Computed values

Task: estimate the r2SCAN result for tetragonal Ca<sub>2</sub>Pd<sub>3</sub>GaGe<sub>4</sub> (#115).
Answer: Ga quadrupolar coupling constant C<sub>Q</sub> (absolute value) 13.9 MHz and highest NQR transition frequency for Ga 6.95 MHz

Q: What does r2SCAN give for Mg2SnF6 (P-31m)?
A: The average Bader charge of Mg is 1.79 e, the average Bader charge of Sn is 1.71 e and the average Bader charge of F is -0.88 e.

Task: estimate the r2SCAN+U result for monoclinic YFeGe<sub>2</sub>O<sub>7</sub> (#12).
Answer: hole effective mass along b 6.3 m0, m<sub>h</sub>* along a 14 m0 and effective hole mass along the ab-plane normal 36 m0

Q: What does r2SCAN+rVV10 give for GaH2(BH4) (C2/c)?
A: The conduction-band effective mass is 0.80 m0.

Task: estimate the r2SCAN result for Eu2ZnCoO2Se2 (P3m1).
Answer: closest Co–O contact distance 1.89 Å, closest Zn–O contact distance 1.90 Å, closest Eu–O contact distance 2.34 Å, closest Co–Se contact distance 2.44 Å and closest Zn–Se contact distance 2.48 Å

Q: What does HSE06 give for anhydrite-type NaClO<sub>4</sub>?
A: The calculated min. direct gap is 8.24 eV and the calculated band gap in the presence of spin-orbit coupling is 7.89 eV.

Task: estimate the r2SCAN+rVV10 result for monoclinic C<sub>11</sub>H<sub>9</sub>N<sub>3</sub>O<sub>2</sub>S (#4).
Answer: mean atoms-in-molecules (AIM) basin volume for C 10.8 Å³, mean atoms-in-molecules (AIM) basin volume for H 6.0 Å³, mean atoms-in-molecules (AIM) basin volume for O 15.3 Å³, mean atoms-in-molecules (AIM) basin volume for N 11.4 Å³ and mean atoms-in-molecules (AIM) basin volume for S 25.9 Å³

Task: estimate the r2SCAN shifted to the HSE06 gap + spin-orbit coupling result for trigonal CdAt (#164).
Answer: calculated absorption onset relative to the band gap 0.21 eV, absorption threshold for vertical transitions at α = 10 μm⁻¹ 2.41 eV, direct-transition absorption coefficient α(589 nm) 5.2 per μm and photovoltaic efficiency limit of a 0.5 μm film from direct optical transitions 26.5 %

Task: estimate the r2SCAN result for Sc3ZnAl3 (Imm2).
Answer: number of electrons in occupied 3d states per Sc atom 1.9, DOS-weighted average of E − E<sub>F</sub> over occupied Sc 3d states -1.39 eV, number of electrons in occupied 3d states per Zn atom 9.9, DOS-weighted average of E − E<sub>F</sub> over occupied Zn 3d states -7.47 eV, number of electrons in occupied 3p states per Al atom 2.6 and DOS-weighted average of E − E<sub>F</sub> over occupied Al 3p states -2.58 eV

Task: estimate the r2SCAN result for tetragonal TiFeNi<sub>6</sub> (#123).
Answer: DOS(E<sub>F</sub>) 0.59 per eV per atom

Q: What does r2SCAN give for monoclinic LiZn<sub>3</sub>F<sub>8</sub> (#8)?
A: The calculated E<sub>CBM</sub> − E<sub>VBM</sub> in the gapped spin channel is 5.66 eV.

Q: What does r2SCAN+U give for monoclinic CuMnO<sub>3</sub>F (#12)?
A: The J<sub>s</sub> is 0.61 T and the spin polarization P at the Fermi energy is 100 %.

Task: estimate the r2SCAN result for tetragonal HfNi<sub>6</sub>Sb (#123).
Answer: calculated band gap in the presence of spin-orbit coupling 0.00 eV

Q: What does r2SCAN give for tetragonal CaLaCo<sub>4</sub>As<sub>4</sub> (#123) (remark: metallic, and in good metals electrons carry most of the heat)?
A: The bulk modulus divided by modulus of rigidity is 1.79, the longitudinal speed of sound is 4.84 km/s, the S-wave velocity V<sub>S</sub> is 2.74 km/s, the average sound speed v<sub>avg</sub> is 3.05 km/s, the Θ<sub>D</sub> is 354 K and the minimum lattice thermal conductivity is 0.88 W/(m·K).

Q: What does r2SCAN give for orthorhombic Sc<sub>3</sub>Mg<sub>2</sub>Hf<sub>2</sub> (#65)?
A: The spectral width of the indefinite-permittivity range is 0.00 eV and the average interband ε₂ between 800 and 2500 nm is 36.

Q: What does r2SCAN give for Pd7Al3 (C2/m)?
A: The ΔH<sub>f</sub> is -0.76 eV/atom.

Task: estimate the r2SCAN result for monoclinic Y<sub>5</sub>NiS<sub>4</sub> (#12).
Answer: number of electrons in occupied 4d states per Y atom 2.1, number of electrons in occupied 3d states per Ni atom 8.9, DOS-weighted average of E − E<sub>F</sub> over occupied Ni 3d states -2.01 eV, number of electrons in occupied 3p states per S atom 4.7 and DOS-weighted average of E − E<sub>F</sub> over occupied S 3p states -5.11 eV

Task: estimate the r2SCAN result for orthorhombic WAlB<sub>4</sub> (#71).
Answer: Im ε<sub>inter</sub> at ħω = 0.5 eV 40, Im ε<sub>inter</sub> at ħω = 0.75 eV 19, Im ε<sub>inter</sub> at ħω = 1 eV 17, Im ε<sub>inter</sub> at ħω = 1.25 eV 20, Im ε<sub>inter</sub> at ħω = 1.5 eV 16 and Im ε<sub>inter</sub> at ħω = 2 eV 11

Task: estimate the r2SCAN result for RbLuMnTe3 (Cmcm).
Answer: ⟨μ<sub>spin</sub>(Mn)⟩ including induced moments 4.89 Bohr magnetons

Task: estimate the r2SCAN result for tin-119 Mössbauer spectra of monoclinic Ca<sub>2</sub>CuSn<sub>2</sub> (#12).
Answer: site-averaged isomer shift δ<sub>IS</sub> (CaSnO<sub>3</sub> or SnO<sub>2</sub> reference) 1.91 mm/s

Task: estimate the r2SCAN+rVV10 shifted to the HSE06 gap result for trigonal CsBaTmCl<sub>6</sub> (#163).
Answer: n(E ⊥ c) at 589 nm 1.64 and refractive index for 589 nm light polarised parallel to the c-axis 1.62

Q: What does r2SCAN give for Pb2AlSnS5 (Cmc21)?
A: The ρλ figure of merit along the worst transport axis is 65.9 ×10⁻¹⁶ Ω m².

Q: What does r2SCAN give for ThMo2Si2C (P4/mmm)?
A: The PDOS(E<sub>F</sub>) of thorium 6d orbitals per eV per atom of Th is 0.31, the PDOS(E<sub>F</sub>) of thorium 5f orbitals per eV per atom of Th is 0.21, the PDOS(E<sub>F</sub>) of molybdenum 4d orbitals per eV per atom of Mo is 0.73, the PDOS(E<sub>F</sub>) of silicon 3p orbitals per eV per atom of Si is 0.14 and the PDOS(E<sub>F</sub>) of carbon 2p orbitals per eV per atom of C is 0.12.

Task: estimate the r2SCAN result for hexagonal Sm<sub>3</sub>FeAlS<sub>7</sub> (#173).
Answer: ΔH<sub>f</sub> -1.87 eV/atom

Task: estimate the r2SCAN result for hexagonal TiFe<sub>6</sub>Sn<sub>6</sub> (#191).
Answer: free-carrier plasma frequency 1.01 eV, rms band velocity at the Fermi level 2.01 ×10⁵ m/s, ρλ 124 ×10⁻¹⁶ Ω m², lowest free-carrier plasma energy 0.89 eV, largest principal value of ω<sub>p</sub> 1.21 eV and product of bulk resistivity and mean free path (ρ<sub>0λ</sub>) along the optimal axis 102 ×10⁻¹⁶ Ω m²

Task: estimate the r2SCAN result for trigonal Ra<sub>3</sub>CdGe<sub>2</sub>O<sub>8</sub> (#164).
Answer: mean atoms-in-molecules (AIM) basin volume for Ra 26.9 Å³, mean atoms-in-molecules (AIM) basin volume for Cd 13.6 Å³, mean atoms-in-molecules (AIM) basin volume for Ge 7.9 Å³ and mean atoms-in-molecules (AIM) basin volume for O 15.5 Å³

Q: What does r2SCAN give for ScZrTi2N4 (P2/m)?
A: The mean atoms-in-molecules (AIM) basin volume for Sc is 8.5 Å³, the mean atoms-in-molecules (AIM) basin volume for Zr is 10.8 Å³, the mean atoms-in-molecules (AIM) basin volume for Ti is 8.0 Å³ and the mean atoms-in-molecules (AIM) basin volume for N is 12.2 Å³.

Q: What does HSE06 give for triclinic C<sub>20</sub>H<sub>16</sub>Cl<sub>2</sub>N<sub>2</sub>O<sub>4</sub>Zn<sub>2</sub> (#2)?
A: The calculated bandgap is 4.46 eV.

Task: estimate the r2SCAN result for ZnCrTeO6 (P-31c).
Answer: stiffness coefficient c<sub>11</sub> 309 GPa, stiffness coefficient c<sub>12</sub> 142 GPa, stiffness coefficient c<sub>13</sub> 76.2 GPa, stiffness coefficient c<sub>33</sub> 177 GPa, stiffness coefficient c<sub>44</sub> 41.6 GPa and stiffness coefficient c<sub>15</sub> -12.2 GPa

Q: What does r2SCAN+rVV10 give for monoclinic C<sub>5</sub>H<sub>5</sub>ClN<sub>2</sub> (#14)?
A: The number of electrons in occupied 2p states per C atom is 2.7, the VBM-referenced center of mass of the occupied C 2p partial DOS is -5.60 eV, the number of electrons in occupied 1s states per H atom is 0.6, the VBM-referenced center of mass of the occupied H 1s partial DOS is -6.83 eV, the number of electrons in occupied 2p states per N atom is 3.8 and the VBM-referenced center of mass of the occupied N 2p partial DOS is -5.08 eV.

Task: estimate the r2SCAN+U result for monoclinic LaMnF<sub>5</sub> (#15).
Answer: shear modulus 24.0 GPa, Young's modulus E 65.2 GPa, Poisson's ratio 0.36, mass density 3.96 g/cc, bulk modulus under hydrostatic loading 77.5 GPa and elastic anisotropy index Aᵁ 6.0

Q: What does r2SCAN + spin-orbit coupling give for monoclinic Ca<sub>2</sub>SiSe<sub>4</sub> (#11)?
A: The spin-orbit-induced spin splitting in the valence band is 0.00 meV, the VB spin-splitting coefficient α is 0.00 eV Å, the spin-splitting energy ΔE (CB) is 0.00 meV and the coefficient α of the linear-in-k spin splitting in the conduction band is 0.00 eV Å.